- zinc-blende indium antimonide (space group F4̄3m, No. 216), (1 1 0) surface plane, thickness t = 9.2 Å: GGA-PBEsol surface formation energy 0.44 J/m²
- AgCd intermetallic (space group P6̄m2, No. 187), (112̄0) surface plane, thickness t = 7.5 Å: GGA-PBEsol surface formation energy 0.92 J/m²
- AlBAs2 (space group R3m), (11-20) surface, 9.1 Å film: PET-OMAD-S (machine-learned potential) surface formation energy 0.61 J/m²
- B₂NP (space group P3m1, No. 156), (112̄0) surface plane, thickness t = 5.8 Å: PET-OMAD-S (machine-learned potential) surface formation energy -0.07 J/m²
- rutile TiO2 (space group P42/mnm), (110) surface, 6.4 Å film: DFT-LDA surface formation energy 0.64 J/m² [experiment: TiO2 (rutile, P42/mnm): mean surface energy = 2.2 J/m² (anhydrous surface)]
- B2 rubidium bromide, (1 1 0) surface plane, thickness t = 11.5 Å: DFT-LDA surface formation energy 0.23 J/m²
- monoclinic gallium oxide, (0 0 1) surface plane, thickness t = 22.6 Å: GGA-PBEsol surface formation energy 1.24 J/m²
- tungsten titanium oxide WTiO₄ (space group I4̄m2, No. 119), (1 0 0) surface plane, thickness t = 3.9 Å: r²SCAN (remark: doubtful: it includes the strain energy of another functional's geometry) surface formation energy 0.95 J/m²
- GaAl3PAs3 (space group R3m), (11-20) surface, 6.0 Å film: PET-MAD-S 1.6 (machine-learned potential) surface formation energy 0.87 J/m²
- Ge₂STe (space group Cm, No. 8), (0 1 0) surface plane, thickness t = 6.0 Å: MACE-MPA-0 (machine-learned potential) surface formation energy 0.28 J/m²
- zirconium nitride Zr₂N (space group P4₂/mnm, No. 136), (1 0 0) surface plane, thickness t = 10.7 Å: r²SCAN surface formation energy 2.53 J/m²
- trigonal tellurium, (0001) surface plane, thickness t = 4.0 Å: DFT-LDA (remark: doubtful: it includes the strain energy of another functional's geometry) surface formation energy 0.56 J/m²
- face-centered cubic gold, (0 0 1) surface plane, thickness t = 10.4 Å: EAM (force field) surface formation energy 1.30 J/m² [experiment: Au (Fm-3m): mean surface energy = 1.37 J/m² (in ultra high vacuum or helium)]
- copper (space group Fm3̄m, No. 225), (3 1 1) surface plane, thickness t = 10.7 Å: GGA-PBEsol surface formation energy 1.93 J/m² [experiment: Cu (Fm-3m): mean surface energy = 1.65 J/m² (solid-vapor)]
- TaMo intermetallic (space group Pm3̄m, No. 221), (1 1 0) surface plane, thickness t = 13.6 Å: EAM (force field) surface formation energy 2.16 J/m²
- gallium aluminum arsenide GaAlAs₂ (space group R3m, No. 160), (112̄0) surface plane, thickness t = 8.0 Å: BLYP (remark: doubtful: it includes the strain energy of another functional's geometry) surface formation energy 0.51 J/m²
- KSbSe₂ (space group P2/c, No. 13), (0 0 1) surface plane, thickness t = 12.5 Å: PET-OMat-S+D3(BJ) (machine-learned potential) surface formation energy 0.29 J/m²
- TiPd2Ag (space group Pmmn), (100) surface, 9.2 Å film: optB88-vdW (remark: doubtful: it includes the strain energy of another functional's geometry) surface formation energy 1.58 J/m²
- hafnium palladium silicide HfPdSi (space group Pnma, No. 62), (0 1 0) surface plane, thickness t = 7.7 Å: GGA-PBE (remark: doubtful: it includes the strain energy of another functional's geometry) surface formation energy 2.35 J/m²
- Zr2BC (space group R-3m), (10-10) surface, 3.9 Å film: AM05 surface formation energy 2.79 J/m²
- indium gallium aluminum arsenide InGaAlAs₃ (space group Imm2, No. 44), (0 1 0) surface plane, thickness t = 8.2 Å: MACE-MPA-0 (machine-learned potential) surface formation energy 0.52 J/m²
- Fe3NiP2 (space group Pmn21), (100) surface, 5.3 Å film: r²SCAN (remark: doubtful: it includes the strain energy of another functional's geometry) surface formation energy 1.89 J/m²
- indium aluminum phosphide InAlP₂ (space group Pmc2₁, No. 26), (0 1 0) surface plane, thickness t = 13.8 Å: GGA-PBEsol surface formation energy 0.67 J/m²
- Cd₃F₂Br₄ (space group I4/mmm, No. 139), (1 0 0) surface plane, thickness t = 8.1 Å: GGA-PBE surface formation energy 0.06 J/m²